[r2SCAN] cesium lithium titanium sulfide CsLiTiS3 [Cmcm]: m*_h,∥c = 0.50 m₀, m_h* along b = 1.2 m₀, hole effective mass along [100] = 14 m₀
[HSE06] barium calcium fluoride BaCaF5 [Pmmm]: max abs(m) in F atomic spheres = 0.47 Bohr magnetons
[r2SCAN+rVV10] Br3NW [P-1]: m_h* (DOS) = 6.1 m₀, N_V (300 K) = 3.8e+20 cm⁻³, splitting of the top two valence bands = 0.00 eV
[r2SCAN] Ti4TaNi5Sn5 [R3m]: DOS at the Fermi level (SOC included) = 0.30 per eV per atom
[r2SCAN] SrMgSn6 [Amm2], 119Sn Mössbauer spectrum: average Mössbauer isomer shift (IS) referenced to CaSnO3 or SnO2 = 2.52 mm/s
[HSE06] In(NH3)F3 [Aem2]: computed smallest direct gap = 6.30 eV, computed band gap with SOC = 6.30 eV
[r2SCAN+U+rVV10] vanadium(III) chloride [P-1]: second-order elastic constant C45 = -0.2 GPa, second-order elastic constant C46 = 1.4 GPa, second-order elastic constant C56 = -0.3 GPa
[r2SCAN] BGaO4Sn [Pnma]: energy above the convex hull = 0.0 meV per atom, cohesive energy per atom = 5.47 eV atom⁻¹, density = 5.17 g cm⁻³, formation energy with SOC = -2.088 eV atom⁻¹
[r2SCAN] Nb-Mo compound Nb6Mo [C2/m]: ρλ along the worst axis = 7.42 ×10⁻¹⁶ Ω m²
[r2SCAN+rVV10] As3SI7 [Cm]: ΔH_f = -0.16 eV atom⁻¹
[r2SCAN] Rh-Pt-Ga-Al compound RhPtGaAl [P4mm]: ρλ along the worst axis = 27.3 ×10⁻¹⁶ Ω m²
[HSE06] Br5CdHK2 [Cmc2_1]: computed bandgap = 3.96 eV
[r2SCAN+U] magnesium nickel oxide MgNiO2 [P4/mmm]: m*_DOS (electrons) = 1.3 m₀, CB effective density of states at room temperature = 3.5e+19 cm⁻³, energy difference from the first conduction band to the next with the same spin = 0.70 eV, effective mass (holes) = 1.4 m₀, m_h* (DOS) = 4.3 m₀, N_V (300 K) = 2.3e+20 cm⁻³
[r2SCAN] LaCuMgSe3 [P21/m]: electron band mass = 0.53 m₀
[r2SCAN+rVV10 shifted to the HSE06 gap] BaAg2SnSe2S2 [C2]: refractive index in the long-wavelength limit = 2.56, electronic contribution to the dielectric constant = 6.54, refractive index n (λ = 589 nm) = 2.82, birefringence in the long-wavelength limit = 0.186, birefringence at 589 nm = 0.280, photon energy hν at the 1 per micron onset of direct absorption = 2.36 eV
[r2SCAN] barium palladium tin arsenide Ba2Pd6SnAs [R-3m]: Im ε_inter at ħω = 0.5 eV = 34, Im ε_inter at ħω = 0.75 eV = 35, Im ε_inter at ħω = 1 eV = 20, Im ε_inter at ħω = 1.25 eV = 14, Im ε_inter at ħω = 1.5 eV = 16, Im ε_inter at ħω = 2 eV = 15
[r2SCAN+rVV10] sodium lanthanum holmium selenide Na3La2HoSe6 [C2/m]: NN Ho–Se separation = 2.87 angstrom, NN La–Se separation = 2.99 angstrom, NN Na–Se separation = 3.00 angstrom
[HSE06] strontium manganese bromide Sr3MnBr8 [C222]: max abs(m) in Mn atomic spheres = 4.58 Bohr magnetons
[HSE06] CH4BaN6O4 [P-1]: computed bandgap = 4.27 eV
[r2SCAN] Co3Te4 [C2/m]: partial DOS of Co 3d states at E_F per eV and Co atom = 0.44, partial DOS of Te 5s states at E_F per eV and Te atom = 0.012, partial DOS of Te 5p states at E_F per eV and Te atom = 0.22
[r2SCAN] VCo2Ni [P4/mmm]: reflectance at a wavelength of 450 nm = 68 %, reflectance at a wavelength of 550 nm = 67 %, reflectance at a wavelength of 633 nm = 69 %, reflectance at a wavelength of 650 nm = 69 %
[r2SCAN] BaPd2Ga2 [C2/c]: bulk modulus B_0 = 67 GPa
[r2SCAN] Ti2V2Ru [I4/mmm]: relative change in magnetic moment per unit volumetric strain, (dM/M)/(dV/V) = 3.24, bulk modulus (K) = 147 GPa
[r2SCAN+U] lithium nickel fluoride Li6NiF8 [Fm-3m]: magnetic moment per atom = 0.00 Bohr magnetons per atom